Simulation summary

Crystal	System	Theory	Remark	Result
amorphous InGaZnO4	one H2O molecule, at one cell's lowest site, centred 2.09 Å from the nearest atom of the undisturbed glass, closest contact H to O 1.45 Å	r²SCAN on r²SCAN+rVV10 geometries	not checked against measurements; a learned potential made the glass; for the intact gas, which may also react with the glass	incorporation energy E_inc (free-gas reference, negative means bound) -0.56 eV
single gas-phase pair of neutral O and Ru atoms	lowest electronic state found, classical scattering by the repulsive part of the potential, by centre-of-mass energy	scalar-relativistic CCSD(T)	not checked against measurements	diffusion cross section at 100 eV 2.44 Å²; diffusion cross section at 300 eV 1.54 Å²; diffusion cross section at 1000 eV 0.809 Å²